First-principles data

| crystal | space group | theory | formation energy from the elements [eV atom⁻¹] |
|---|---|---|---|
| Mg2Nb3F15 | P2/m | r²SCAN | -3.31 |
| stephanite (Ag5SbS4) | - | r²SCAN | -0.18 |
| SrLu2HfO6 | R3, #146 | r²SCAN | -3.68 |
| Hf3OsPt4In2 | P4/mmm, #123 | r²SCAN | -0.84 |
| Li2NbSe2Br | R-3m, #166 | HSE06+D3 | -1.44 |
| HfTaCo4 | P4/mmm, #123 | r²SCAN | -0.15 |
| MnNi2Be2 | P4/mmm, #123 | r²SCAN | -0.32 |
| Lu2TeI2 | P-3m1, #164 | r2SCAN+rVV10 | -1.29 |
| K3SbSe4 | R3c | r²SCAN | -1.03 |
| CaLaCoAlO6 | R3 | r2SCAN+U | -2.79 |
| K7Au2O3I3 | Amm2, #38 | r²SCAN | -1.34 |
| Cs4PbMnTe4 | I222, #23 | GGA-PBE | -0.80 |
| TaNS | P63mc, #186 | r2SCAN+rVV10 | -1.13 |
| Cs3VO4 | Pmmn | GGA-PBE | -2.15 |
| Zn3CoO4 | P3m1, #156 | r²SCAN | -1.50 |
| TaGeAs | P4/nmm, #129 | r²SCAN | -0.39 |